Computed values

Compound & System & Method & Remark & Result \\
\hline
the aqueous cleavage of the Ge-H bond of GeH(GeH3)2-H (a cluster model of germanium) by HF & 6 further explicit waters, etchant at 1 mol/L, direct path with no adduct & r²SCAN-D4/SMD//B3LYP-D4 & this method missed its lab check; the change with temperature is unreliable; ωB97M-V's barriers for Ge and SiGe are far above those from measured etch rates & log10 of the pseudo-first-order Eyring rate constant per bond in s⁻¹ at 80 °C and 1 mol/L etchant -6.8 \\
the aqueous oxidation of the Ge-Si bond of GeH2(SiH3)-SiH3 (a cluster model of SiGe) by peracetic acid & 3 further explicit waters, etchant at 1 mol/L, one-step oxidation & ωB97M-V/C-PCM//B3LYP-D4 & this method missed its lab check; the change with temperature is unreliable; ωB97M-V's barriers for Ge and SiGe are far above those from measured etch rates & log10 of the pseudo-first-order Eyring rate constant per bond in s⁻¹ at 80 °C and 1 mol/L etchant -7.2 \\
the aqueous oxidation of the Si-Ge bond of SiH3-GeH3 (a cluster model of SiGe) by HO2⁻ & 3 further explicit waters, etchant at 1 mol/L, multistep oxidation & ωB97M-V/C-PCM//B3LYP-D4 & this method missed its lab check; the change with temperature is unreliable; ωB97M-V's barriers for Ge and SiGe are far above those from measured etch rates & log10 of the pseudo-first-order Eyring rate constant per bond in s⁻¹ at 80 °C and 1 mol/L etchant 5.6 \\
HF attack on a Si(OH)$_2$F-OSiH$_3$ cluster representing SiO$_2$ with Si–O bond rupture in aqueous medium & no further explicit waters, etchant at 1 mol/L, associative path & ωB97M-V/C-PCM//B3LYP-D4 & this method missed its lab check; the change with temperature is unreliable & log10 of the pseudo-first-order Eyring rate constant per bond in s⁻¹ at 80 °C and 1 mol/L etchant -2.6 \\
Si-O bond-breaking step in wet etching of a silylated oxide or low-k film by aqueous OH⁻ (cluster model SiF$_3$-OSi(CH$_3$)$_3$) & 3 further explicit waters, etchant at 1 mol/L, associative path & PBE0-D3(BJ)/SMD//B3LYP-D4 & this method missed its lab check; the change with temperature is unreliable & log10 of the pseudo-first-order Eyring rate constant per bond in s⁻¹ at 80 °C and 1 mol/L etchant 1.6 \\
Si(GeH$_3$)F$_2$-H + H$_2$O$_2$ reaction (aqueous Si-H oxidation, cluster model of SiGe) & 3 further explicit waters, etchant at 1 mol/L, multistep oxidation & r²SCAN-D4/SMD//B3LYP-D4 & this method missed its lab check; the change with temperature is unreliable & log10 of the pseudo-first-order Eyring rate constant per bond in s⁻¹ at 80 °C and 1 mol/L etchant 6.6 \\
the aqueous cleavage of the Hf-O bond of Hf(OH)3-OHf(OH)3 (a cluster model of HfO2) by H2O2 (keeping its O-O bond) & 3 further explicit waters, etchant at 1 mol/L, a path on which the metal first binds the new group & ωB97M-V/C-PCM//B3LYP-D4 & this method missed its lab check; the change with temperature is unreliable; the metal has fewer neighbors than in many solids, so may react far more easily than its film; the metal may hold too few waters; ωB97M-V's barriers on metals are below measured ones; forms with a further bridge, which can be much lower, were left out & log10 of the pseudo-first-order Eyring rate constant per bond in s⁻¹ at 80 °C and 1 mol/L etchant 2.1 \\
aqueous cleavage of the Si-N bond of Si(OH)2-NH in the ring Si(OH)2NH(SiH2NH)2 (a cluster model of silicon nitride) by water & 3 further explicit waters, in pure water, direct path with no adduct & r²SCAN-D4/SMD//B3LYP-D4 & this method missed its lab check; the change with temperature is unreliable; ωB97M-V's Si-N barriers are far below those from measured etch rates & log10 of the per-bond transition state theory rate in s⁻¹ at 80 °C in pure H2O -1.0; log10 of the per-bond transition state theory rate in s⁻¹ at 160 °C in pure H2O 0.0 \\
aqueous-phase scission of the hafnium–oxygen bond in Hf(OH)$_3$-OHf(OH)$_3$ (a molecular model for HfO$_2$) by the F⁻ ion & 3 further explicit waters, etchant at 1 mol/L, a path on which the metal first binds the new group & PBE0-D3(BJ)/SMD//B3LYP-D4 & this method missed its lab check; the change with temperature is unreliable; the metal has fewer neighbors than in many solids, so may react far more easily than its film; the metal may hold too few waters; ωB97M-V's barriers on metals are below measured ones; forms with a further bridge, which can be much lower, were left out & log10 of the pseudo-first-order Eyring rate constant per bond in s⁻¹ at 80 °C and 1 mol/L etchant 6.2 \\
cleavage by aqueous HF of the Si-O bond of the Si(OH)$_2$-O unit in cyclic Si(OH)$_2$O(SiH$_2$O)$_2$ (a model cluster for strained SiO$_2$) & 3 further explicit waters, etchant at 1 mol/L, associative path & PBE0-D3(BJ)/SMD//B3LYP-D4 & this method missed its lab check; the change with temperature is unreliable & log10 of the pseudo-first-order Eyring rate constant per bond in s⁻¹ at 80 °C and 1 mol/L etchant 3.4 \\
water attack facilitated by HF(aq) on the SiN_x model cluster SiF$_3$-NHSiH$_3$ with rupture of the Si–N bond & 3 further explicit waters, etchant at 1 mol/L, associative path & DLPNO-CCSD(T)/CBS//B3LYP-D4 plus ωB97M-V/SMD solvation & this method missed its lab check; the change with temperature is unreliable; another path, with a much lower barrier, may be taken instead; rough, as its top isn't a saddle; ωB97M-V's Si-N barriers are far below those from measured etch rates & log10 of the pseudo-first-order Eyring rate constant per bond in s⁻¹ at 80 °C and 1 mol/L etchant 5.4 \\
OH⁻ attack on a Si(NH$_2$)$_3$-N(CH$_3$)SiH$_3$ cluster representing SiCN with Si–N bond rupture in aqueous medium & 3 further explicit waters, etchant at 1 mol/L, associative path & ωB97M-V/C-PCM//B3LYP-D4 & this method missed its lab check; the change with temperature is unreliable; ωB97M-V's Si-N barriers are far below those from measured etch rates & log10 of the pseudo-first-order Eyring rate constant per bond in s⁻¹ at 80 °C and 1 mol/L etchant -1.9 \\
aqueous cleavage of the In-O bond of In(OH)2(H2O)-OZn(OH)(H2O)2 (a cluster model of an oxide of In, Ga, Zn or Sn, such as IGZO or ITO) by F⁻ & 3 further explicit waters, etchant at 1 mol/L, a path on which the metal first binds the new group & r²SCAN-D4/SMD//B3LYP-D4 & this method missed its lab check; the change with temperature is unreliable; the metal has fewer neighbors than in many solids, so may react far more easily than its film; the metal may hold too few waters; ωB97M-V's barriers on metals are below measured ones; forms with a further bridge, which can be much lower, were left out & log10 of the pseudo-first-order Eyring rate constant per bond in s⁻¹ at 80 °C and 1 mol/L etchant 7.2 \\
aqueous cleavage of the Si-O bond of SiF2-O in the ring SiF2O(SiH2O)4 (a cluster model of SiO2) by OH⁻ & 3 further explicit waters, etchant at 1 mol/L, associative path & ωB97M-V/C-PCM//B3LYP-D4 & this method missed its lab check; the change with temperature is unreliable & log10 of the pseudo-first-order Eyring rate constant per bond in s⁻¹ at 80 °C and 1 mol/L etchant 4.1 \\
hydrolytic cleavage of the Si–O bond in aqueous Si(OH)$_3$-OH & 3 further explicit waters, in pure water, associative path & LC-ωPBE-D3(BJ)/SMD//B3LYP-D4 & this method missed its lab check; the change with temperature is unreliable & log10 of the per-bond transition state theory rate in s⁻¹ at 80 °C in pure H2O -2.3; log10 of the per-bond transition state theory rate in s⁻¹ at 160 °C in pure H2O -1.3 \\
aqueous cleavage of the B-O bond of [B(OH)F2-OSiH3]⁻ (a cluster model of borosilicate glass) by H3PO4 & 3 further explicit waters, etchant at 1 mol/L, dissociative path & LC-ωPBE-D3(BJ)/SMD//B3LYP-D4 & this method missed its lab check; the change with temperature is unreliable; rough, as its top isn't a saddle & log10 of the pseudo-first-order Eyring rate constant per bond in s⁻¹ at 80 °C and 1 mol/L etchant 1.5; log10 of the pseudo-first-order Eyring rate constant per bond in s⁻¹ at 160 °C and 1 mol/L etchant 1.8 \\
attack of water on Si(OH)$_3$-OTi(OH)$_3$ (a cluster representing titanium silicate) that breaks the Si–O bond in aqueous solution & 3 further explicit waters, in pure water, associative path & LC-ωPBE-D3(BJ)/SMD//B3LYP-D4 & this method missed its lab check; the change with temperature is unreliable; the metal has fewer neighbors than in many solids, so may react far more easily than its film; the metal may hold too few waters; forms with a further bridge, which can be much lower, were left out & log10 of the per-bond transition state theory rate in s⁻¹ at 80 °C in pure H2O 1.2; log10 of the per-bond transition state theory rate in s⁻¹ at 160 °C in pure H2O 1.6 \\
oxidative attack by H$_2$O$_2$ on the Si–H bond of Si(OH)$_3$-H in water & 3 further explicit waters, etchant at 1 mol/L, multistep oxidation & ωB97M-V/C-PCM//B3LYP-D4 & this method missed its lab check; the change with temperature is unreliable & log10 of the pseudo-first-order Eyring rate constant per bond in s⁻¹ at 80 °C and 1 mol/L etchant -8.1 \\
oxidation of the Si-Si bond in the silicon cluster model Si(SiH$_3$)$_2$(OH)-SiH$_3$ by HOCl in aqueous solution & 3 further explicit waters, etchant at 1 mol/L, one-step oxidation & r²SCAN-D4/SMD//B3LYP-D4 & this method missed its lab check; the change with temperature is unreliable & log10 of the pseudo-first-order Eyring rate constant per bond in s⁻¹ at 80 °C and 1 mol/L etchant 3.5 \\
the aqueous cleavage of the Si-H bond of Si(SiH3)3-H (a cluster model of silicon) by HF with HCl & 3 further explicit waters, etchant at 1 mol/L, its parts already together, direct path with no adduct & DLPNO-CCSD(T)/CBS//B3LYP-D4 plus ωB97M-V/SMD solvation & this method missed its lab check; the change with temperature is unreliable & decadic logarithm of the Eyring–Polanyi rate per bond in s⁻¹ at 80 °C with the pre-formed etchant complex at 1 mol dm⁻³ -3.5 \\
the aqueous cleavage of the Si-O bond of Si(OH)2F-OSiH3 (a cluster model of SiO2) by acid hydrolysis with H3O⁺ & 6 further explicit waters, etchant at 1 mol/L, associative path & r²SCAN-D4/SMD//B3LYP-D4 & this method missed its lab check; the change with temperature is unreliable; probably too high, as the hydronium must stay beside the bond & log10 of the pseudo-first-order Eyring rate constant per bond in s⁻¹ at 80 °C and 1 mol/L etchant 2.3; log10 of the pseudo-first-order Eyring rate constant per bond in s⁻¹ at 160 °C and 1 mol/L etchant 2.2 \\
aqueous cleavage of the Si-N bond of Si(NHSiH3)2(OH)-NHSiH3 (a cluster model of silicon nitride) by NH2OH (by its O) & 3 further explicit waters, etchant at 1 mol/L, associative path & r²SCAN-D4/SMD//B3LYP-D4 & this method missed its lab check; the change with temperature is unreliable; ωB97M-V's Si-N barriers are far below those from measured etch rates & log10 of the pseudo-first-order Eyring rate constant per bond in s⁻¹ at 80 °C and 1 mol/L etchant 3.5 \\
the aqueous cleavage of the Si-Si bond of SiH2(OH)-SiH3 (a cluster model of silicon) by HF & 3 further explicit waters, etchant at 1 mol/L, associative path & r²SCAN-D4/SMD//B3LYP-D4 & this method missed its lab check; the change with temperature is unreliable & log10 of the pseudo-first-order Eyring rate constant per bond in s⁻¹ at 80 °C and 1 mol/L etchant 0.0 \\
the aqueous oxidation of the Ge-H bond of GeH(GeH3)2-H (a cluster model of germanium) by HO2⁻ & 3 further explicit waters, etchant at 1 mol/L, one-step oxidation & DLPNO-CCSD(T)/CBS//B3LYP-D4 plus ωB97M-V/SMD solvation & this method missed its lab check; the change with temperature is unreliable; B3LYP-D4 and ωB97M-V disagree, so the saddle may be misplaced; ωB97M-V's barriers for Ge and SiGe are far above those from measured etch rates & log10 of the pseudo-first-order Eyring rate constant per bond in s⁻¹ at 80 °C and 1 mol/L etchant -4.3 \\